According to hybrid DFT (HSE06), Mn on Si's site in 3C-SiC in F-43m (3C polytype, charge 0, spin 3/2, about Cs symmetry, nucleus: Mn with 4 C at 1.97 to 1.99 Å, part of the defect and with the most spin) (remark: transition-metal guests' couplings missed their lab check; the orbital term is left out, and may be large) has an isotropic hyperfine constant a of ⁵⁵Mn of -68.5 MHz and a ⁵⁵Mn dipolar HFC constant (A∥ − A_iso)/2 of 28.2 MHz.

At the r2SCAN on HSE06 geometries level, a Mn–vacancy defect pair (Mn_Ga–V_N) in wurtzite GaN in P63mc, #186 (charge -1, spin 2, about C1 symmetry, nucleus: Mn with 3 N at 2.10 to 2.14 Å, part of the defect and with the most spin) (remark: transition-metal guests' couplings missed their lab check; may be spin-contaminated; the orbital term is left out, and may be large) shows an isotropic hyperfine constant a of ⁵⁵Mn of -69.0 MHz and a ⁵⁵Mn dipolar HFC constant (A∥ − A_iso)/2 of 12.0 MHz.